First-principles data

At the r2SCAN level, VMnAs in No. 129 shows a total magnetic moment per atom of 0.0 μ_B/atom. According to DD-RSH-CAM, interstitial H in SrWO4 in P4/nbm has a (0/+1) donor level above the valence band of 5.13 eV, a donor ionization energy (0/+1) of 2.00 eV, an acceptor ionization energy (-1/0) of 5.73 eV and a (-1/0) acceptor level below the conduction band of 1.40 eV. At the r2SCAN level, a (110)-oriented Zn<sub>2</sub>OS surface in No. 122 (top layer Zn, then OS) shows a perpendicular relaxation of the outermost zinc atoms away from the slab's central plane of -0.41 Å. At the r²SCAN with HSE06 band edges level, Li on Zn's site in Zn4SeS3 in P-43m (in the growth that favours it most) (remark: further charges may be stable) shows a defect formation energy with E<sub>F</sub> halfway between the VBM and CBM of -0.01 eV.